DFT results

regular N atom (as a self-trapping site) near the interface of SiO2 on Si3N4, 3-coordinated site (all Si) in amorphous Si3N4, 3.1 Å away from interface 1 | HSE06 (remark: one site in one model; shallow levels aren't counted) | most stable defect charge state with the Fermi energy at the amorphous Si3N4 valence-band edge: 0.00 e | q(E_F = E_CBM), a-Si3N4: -2 e